Simulation summary

Q: What does hybrid DFT (HSE06) give for Ta on Hf's site in HfO2 [Pca21] (charge -1, spin 1, about C1 symmetry, nucleus: Hf with 7 O at 2.05 to 2.23 Å, 3.42 Å from the atom with the most spin, mean of 2 alike) (remark: hardly checked against measurements for such a metal; the electron may be partly the host's own; the isotropic part lacks core polarization)?
A: The smallest-magnitude principal value of the ¹⁷⁷Hf hyperfine tensor is 7.56 MHz, the intermediate-magnitude principal value of the ¹⁷⁷Hf hyperfine tensor is 8.10 MHz and the largest-magnitude principal value of the ¹⁷⁷Hf hyperfine tensor is 8.42 MHz.